An N atom (bonded to 2 C and Mo, and to Hf of the surface) of intact adsorbed Mo(NMe2)4 on amorphous HfO2 with a surface OH density of 6.7 nm⁻² (0.84 nm⁻² coverage) was studied in r2SCAN ΔSCF on r2SCAN+rVV10 geometries (remark: not checked against measurements; one small patch, and a learned potential made the glass; a lower magnetic state wasn't used; at best metastable, as a reacted form is lower), where its N 1s CLS relative to N bonded to 2 C and one Mo in free tetrakis(dimethylamido)molybdenum equals -0.86 eV, its initial-state part of the N 1s shift (relative to N bonded to 2 C and Mo in gaseous Mo(NMe2)4) equals 0.10 eV and its final-state (screening) part of the N 1s shift (relative to N bonded to 2 C and Mo in gaseous Mo(NMe2)4) equals -0.96 eV.
An N atom (bonded to H and 2 Si, and to Si of the surface) of intact adsorbed SiMe3(NHSiMe3) on bare β-Si3N4(0001) (coverage 0.67 per nm²) was studied in HSE06 ΔSCF on r2SCAN+rVV10 geometries (remark: not checked against measurements; the surface is metastable, as it has a lower form; at best metastable, as a reacted form is lower), where its core-level N 1s binding-energy shift relative to N bonded to H and 2 Si in gaseous SiMe3(NHSiMe3) equals 2.11 eV.